GaAlS$_{3}$, neutral vacancy on the sulfur sublattice (VS) (next to 3 Al and 1 Ga) in a sheet, simulation box of 20 atoms
functional: HSE06
remark: doubtful
VBM depth below vacuum: 6.66 eV

InAlBP$_{3}$(11$\bar{2}$0) slab (#156), 7.4 Å thick film
functional: r2SCAN+D4
VBM depth below vacuum: 5.43 eV

ordered GaTe$_{0.5}$S$_{0.5}$, neutral vacancy on the sulfur sublattice (VS) in a sheet, simulation box of 32 atoms
functional: HISS
remark: doubtful
VBM depth below vacuum: 5.83 eV

Cs$_{2}$MoOBr$_{5}$(100) slab (#107), 11.2 Å thick film
functional: HISS
VBM depth below vacuum: 7.42 eV

PbO2 (Pnma), (001) surface, 5.6 Å film
functional: AM05
VBM depth below vacuum: 7.01 eV

CaOCl (C2/m), sheet, 3 layers
functional: LDA
VBM depth below vacuum: 7.48 eV

MgZnSe2 (Pmn21), (100) surface, 10.2 Å film
functional: vdW-DF-cx
VBM depth below vacuum: 5.90 eV

ordered Sn$_{0.8}$Ge$_{0.2}$Se(100) slab (#79), 13.9 Å thick film
functional: PBEsol
VBM depth below vacuum: 4.33 eV